{"compound": "an interstitial O2 molecule in amorphous InGaZnO4 of low density (5.53 g/cm³)", "system": "at a site beside a void where it rests at charge 0 as a triplet O2 molecule, with O bonded to no metal, and O bonded to no metal", "method": "HSE06", "remark": "a learned potential made the glass; not checked against measurements, and a related check on crystals missed; one site in one model", "(0/2-) transition level below the conduction band [eV]": 0.10, "(0/-) acceptor level below the conduction band [eV]": -0.12, "(-/2-) double acceptor level below the conduction band [eV]": 0.32}